Simulation summary

* half-Heusler BiCoZr, Sn atom occupying a Bi lattice site (Sn_Bi): HSE06 (0/1−) CTL above the VBM 0.48 eV, (0/1−) CTL below the CBM 0.83 eV
* Co2PbRbCl8 in #148: r2SCAN Curie point Tc 44 K, molecular-field ordering temperature 58 K, Curie-Weiss temperature θCW 58 K, magnon band width 14 meV, spin-wave stiffness constant D 52 meV Å², exchange stiffness constant Aex 0.45 pJ/m
* Ag2RbSbS4 in #154, on the r2SCAN+rVV10 structure: G0W0 from r2SCAN, plus r2SCAN's shift by spin-orbit coupling theoretical Eg (direct) 2.21 eV
* BiAuK2 in #63, 197Au Mössbauer effect: r2SCAN+rVV10 quadrupole splitting ΔEQ of Au -4.51 mm/s, principal component of the electric field gradient at the gold site -42.5 ×10²¹ V/m², EFG asymmetry parameter η at the Au site 0.04
* CuCrTi2 in #123: r2SCAN mean spins by Hirshfeld partitioning (Cr) 2.02 μB
* AuGeTe in #31, 197Au Mössbauer effect: r2SCAN+rVV10 quadrupole splitting ΔEQ of Au 2.89 mm/s, principal component of the electric field gradient at the gold site 26.6 ×10²¹ V/m², EFG asymmetry parameter η at the Au site 0.40
* β-YSF(0001)/tetragonal PtS(100) junction: r2SCAN+rVV10 ideal work of separation 0.46 J m⁻²
* Ga7Au2Y3 in #65: r2SCAN principal component of the electric field gradient at the gold site -5.09 ×10²¹ V/m², EFG asymmetry parameter η at the Au site 0.69, absolute value of eQV_zz/h at the gold nucleus 67.3 MHz, highest pure quadrupole resonance frequency of gold 36.2 MHz
* kesterite copper zinc tin sulfide, on the r2SCAN structure: G0W0 from HSE06 theoretical Eg (direct) 1.61 eV
* MnRhZnGa in F-43m: r2SCAN energy above the convex hull 15 meV per atom
* Co2Fe in #139: r2SCAN + spin-orbit coupling local orbital moment on Fe for spin quantisation along the c axis 0.052 Bohr magnetons, orbital moment μL of Fe for spins parallel to the a axis 0.052 Bohr magnetons
* PtIrFeTa in #47: r2SCAN principal component of the electric field gradient at the iridium site 3.96 ×10²¹ V/m², EFG asymmetry parameter η at the Ir site 0.94, absolute value of eQV_zz/h at the iridium nucleus 78.0 MHz, highest pure quadrupole resonance frequency of iridium 44.4 MHz, principal component of the electric field gradient at the platinum site 7.95 ×10²¹ V/m², EFG asymmetry parameter η at the Pt site 0.49
* IrSc3Si3 in #62: r2SCAN principal component of the electric field gradient at the iridium site 5.59 ×10²¹ V/m², EFG asymmetry parameter η at the Ir site 0.60, absolute value of eQV_zz/h at the iridium nucleus 110 MHz, highest pure quadrupole resonance frequency of iridium 58.4 MHz
* IrRhV2 in #38, 193Ir Mössbauer effect: r2SCAN quadrupole splitting ΔEQ of Ir 1.03 mm/s, principal component of the electric field gradient at the iridium site 6.68 ×10²¹ V/m², EFG asymmetry parameter η at the Ir site 0.12
* BiLuO4 in #13, hole transport: HSE06 + spin-orbit coupling Seebeck coefficient S at T = 600 K and doping concentration 1e+18 cm⁻³ 795 μV/K, Seebeck coefficient S at T = 600 K and doping concentration 1e+19 cm⁻³ 597 μV/K, Seebeck coefficient S at T = 600 K and doping concentration 1e+20 cm⁻³ 400 μV/K, Seebeck coefficient S at T = 600 K and doping concentration 1e+21 cm⁻³ 216 μV/K
* MnMg6N5 in #193: r2SCAN + spin-orbit coupling local orbital moment on Mn for spin quantisation along the c axis -0.001 Bohr magnetons, orbital moment μL of Mn for spins parallel to the a axis 0.002 Bohr magnetons
* hexagonal LaSeF(0001)/monoclinic SrSiO3(10-1) junction: r2SCAN+rVV10 ideal work of separation 0.96 J m⁻², shortest distance across the interface 2.26 Å, interface dipole (ID) 1.03 eV
* Sb(01-12)–single-layer SnSe2 interface: r2SCAN+rVV10 vertical distance between the monolayer and the surface 3.264 Å, sheet-induced vacuum level shift 0.965 eV
* AgIrSc2C in #123: r2SCAN principal component of the electric field gradient at the iridium site -59.2 ×10²¹ V/m², EFG asymmetry parameter η at the Ir site 0.00
* Nb7LaO19 in #150, hole transport: r2SCAN + spin-orbit coupling maximum power factor divided by relaxation time at 300 K 5.1 ×10¹⁰ W/(m K² s), maximum power factor divided by relaxation time at 600 K 7.8 ×10¹⁰ W/(m K² s), maximum power factor divided by relaxation time at 900 K 11 ×10¹⁰ W/(m K² s)
* FeBaB in #129: r2SCAN+rVV10 principal component of the electric field gradient at the boron site 1.27 ×10²¹ V/m², EFG asymmetry parameter η at the B site 0.00, absolute value of eQV_zz/h at the boron nucleus 1.24 MHz, highest pure quadrupole resonance frequency of boron 0.622 MHz
* orthorhombic Ta3N5(110)/trigonal GeO2(10-10) junction: r2SCAN+rVV10 ideal work of separation 1.91 J m⁻², interface dipole (ID) -0.97 eV
* Ga2PtIrCo2Mn2 in #115: r2SCAN principal component of the electric field gradient at the iridium site -0.81 ×10²¹ V/m², EFG asymmetry parameter η at the Ir site 0.00
* SnCsPS4 in #62: r2SCAN + spin-orbit coupling intrinsic a-axis conductivity normalised by the relaxation time τ at 900 K 2.5e-06 ×10¹⁸ per Ω m s, σb/τ (undoped, 900 K) 1.2e-05 ×10¹⁸ per Ω m s, ratio of c-axis electrical conductivity to relaxation time at 900 K without doping 7.2e-05 ×10¹⁸ per Ω m s
* Ti8CN2 in #12: r2SCAN universal anisotropy index A^U 0.24
* molybdic oxide in #63: r2SCAN+rVV10 shifted to the HSE06 gap optical absorption coefficient for vertical transitions at a wavelength of 589 nm 3.0 per μm
* Hf3Sr2O8 in #12, Fe atom occupying a Hf lattice site (Fe_Hf), site 4h at 0 0.26 0.5, in the growth that favours it most: r2SCAN with HSE06 band edges E_form at the VBM (q = -4) 19.18 eV
* tetragonal AlGaAs2(001) [zincblende (100)]/tetragonal ZnSnAs2(100) heterojunction, fit 4: HSE06 (remark: not checked against measurements) ΔEv (AlGaAs2 relative to ZnSnAs2) -0.38 eV, ΔEc (AlGaAs2 relative to ZnSnAs2) 0.72 eV
* TcCdF6 in #148: r2SCAN + spin-orbit coupling magnetocrystalline anisotropy energy per unit volume -0.43 MJ/m³, MAE -0.31 meV per magnetic atom
* MnCoLaSr2O7 in #8: r2SCAN Curie-Weiss temperature θCW 141 K
* WCoLa3O6S3 in #176, Ho atom occupying a La lattice site (Ho_La), in the growth that favours it most: r2SCAN with HSE06 band edges ΔHf (EF = E_VBM + Eg/2) 0.68 eV
* zinc-blende GaAs in F-43m, interstitial K, in the growth that favours it most: r2SCAN with HSE06 band edges E_form at the VBM (q = +1) 2.59 eV